Formula  Symmetry  Case  Method  Remark  Result
NbTaO5  P2/m  +2.4% (001) biaxial strain  DFT-PBEsol  doubtful  directional harmonic mean hole mass ⟨1/m_h*⟩⁻¹ 5.639 m_e
Sn3HfO8  P2/m  +2.4% (001) biaxial strain  DFT-PBE  -  directional harmonic mean hole mass ⟨1/m_h*⟩⁻¹ 2.135 m_e; strain energy per atom 11.21 meV/atom; ⟨σ_∥⟩ (tension positive) 5.800 GPa
SnHfGe2O8  I-4  -  AM05  doubtful  directional harmonic mean hole mass ⟨1/m_h*⟩⁻¹ 4.648 m_e
Pb5S2Se2Te  R-3m  -  PW91  doubtful  directional harmonic mean hole mass ⟨1/m_h*⟩⁻¹ 0.114 m_e
rutile ZnF2  -  uniaxial [100] strain of -0.8%  optB88-vdW  doubtful  directional harmonic mean hole mass ⟨1/m_h*⟩⁻¹ 3.020 m_e
vacancy-ordered double perovskite Rb2SnBr6  Fm-3m  -  DFT-PBE  doubtful  directional harmonic mean hole mass ⟨1/m_h*⟩⁻¹ 1.325 m_e
MoW3Se6Te2  Pmm2  -  DFT-PBEsol  doubtful  directional harmonic mean hole mass ⟨1/m_h*⟩⁻¹ 0.576 m_e
TiHf3O8  I-42m  -  rVV10+U  -  directional harmonic mean hole mass ⟨1/m_h*⟩⁻¹ 1.666 m_e